{"compound": "FrRb2At3", "space_group": "P-3m1", "method": "r2SCAN+rVV10", "distance to the next valence band [eV]": 0.00}
{"compound": "Ag2Te", "space_group": "P-3m1", "method": "r2SCAN+rVV10", "distance to the next valence band [eV]": 0.00}
{"compound": "monoclinic C₂H₆N₂O₂", "space_group": "P2₁/c", "method": "r2SCAN+rVV10", "distance to the next valence band [eV]": 0.00}
{"compound": "triclinic Hf₂ON₂", "space_group": "P1", "method": "DFT (r2SCAN)", "distance to the next valence band [eV]": 0.02}
{"compound": "triclinic C₈H₇BF₄O₂Si", "space_group": "P1̄", "method": "r2SCAN+rVV10", "distance to the next valence band [eV]": 0.56}
{"compound": "monoclinic Rb₂AgAu₃I₈", "space_group": "C2/c", "method": "r2SCAN+rVV10", "distance to the next valence band [eV]": 0.05}
{"compound": "monoclinic Ca₂AlVO₆", "space_group": "C2/m", "method": "DFT (r2SCAN)", "distance to the next valence band [eV]": 0.16}
{"compound": "triclinic (HBr)(Br₂)", "space_group": "P1̄", "method": "r2SCAN+rVV10", "distance to the next valence band [eV]": 0.00}
{"compound": "SrCaGa4O8", "space_group": "Imm2", "method": "DFT (r2SCAN)", "distance to the next valence band [eV]": 0.14}
{"compound": "CeRuS3", "space_group": "Pnma", "method": "DFT (r2SCAN)", "distance to the next valence band [eV]": 0.00}
{"compound": "Nd2As4O9", "space_group": "P-1", "method": "DFT (r2SCAN)", "distance to the next valence band [eV]": 0.09}
{"compound": "quartz-type AlAsO₄", "method": "DFT (r2SCAN)", "distance to the next valence band [eV]": 0.00}
{"compound": "CNAS (Ca₃Al₃NbSi₂O₁₄)", "method": "DFT (r2SCAN)", "distance to the next valence band [eV]": 0.00}
{"compound": "trigonal Fr₃LaNb₂O₈", "space_group": "P3̄m1", "method": "DFT (r2SCAN)", "distance to the next valence band [eV]": 0.00}
{"compound": "triclinic C₁₆H₁₄F₆N₄O₆S₂Te₂", "space_group": "P1̄", "method": "r2SCAN+rVV10", "distance to the next valence band [eV]": 0.18}
{"compound": "orthorhombic Rb₂PbO₃", "space_group": "Cmc2₁", "method": "DFT (r2SCAN)", "distance to the next valence band [eV]": 0.00}
{"compound": "tetragonal C₁₄H₁₂O₈Zn₂", "space_group": "I4₁/a", "method": "r2SCAN+rVV10", "distance to the next valence band [eV]": 0.00}
{"compound": "tetragonal K₂MgGeTe₄", "space_group": "I4̄2m", "method": "r2SCAN+rVV10", "distance to the next valence band [eV]": 0.00}
{"compound": "tetragonal K₂ZnTiSe₄", "space_group": "I4̄", "method": "r2SCAN+rVV10", "distance to the next valence band [eV]": 0.22}
{"compound": "monoclinic Mg₂TaPt₃Sb₃", "space_group": "Cc", "method": "DFT (r2SCAN)", "distance to the next valence band [eV]": 0.10}
{"compound": "tetragonal RbNa₂PO₄", "space_group": "I4̄2m", "method": "DFT (r2SCAN)", "distance to the next valence band [eV]": 0.00}
{"compound": "orthorhombic ZnAlON", "space_group": "Pca2₁", "method": "DFT (r2SCAN)", "distance to the next valence band [eV]": 0.01}
{"compound": "BaNi2S4", "space_group": "P21/m", "method": "DFT (r2SCAN)", "distance to the next valence band [eV]": 0.09}
{"compound": "Rb2KErCl6", "space_group": "P21/c", "method": "r2SCAN+rVV10", "distance to the next valence band [eV]": 0.00}
{"compound": "rhombohedral Rb₂Ti(BO₃)₂", "space_group": "R3̄m", "method": "DFT (r2SCAN)", "distance to the next valence band [eV]": 0.44}
{"compound": "trigonal PbHgCdF₆", "space_group": "P3̄1c", "method": "DFT (r2SCAN)", "distance to the next valence band [eV]": 0.45}
{"compound": "LaMoN3", "space_group": "Pm", "method": "DFT (r2SCAN)", "distance to the next valence band [eV]": 0.27}
{"compound": "tetragonal SrPbTe₂", "space_group": "P4/mmm", "method": "r2SCAN+rVV10", "distance to the next valence band [eV]": 0.49}
{"compound": "tetragonal Rb₃Hg₂F₇", "space_group": "I4/mmm", "method": "DFT (r2SCAN)", "distance to the next valence band [eV]": 0.00}
{"compound": "monoclinic CsKAgSb", "space_group": "P2₁/m", "method": "r2SCAN+rVV10", "distance to the next valence band [eV]": 0.27}
{"compound": "tetragonal Na₂TiWO₆", "space_group": "P4mm", "method": "DFT (r2SCAN)", "distance to the next valence band [eV]": 0.16}
{"compound": "monoclinic C₇H₈BrNO₂S", "space_group": "P2₁/c", "method": "r2SCAN+rVV10", "distance to the next valence band [eV]": 0.00}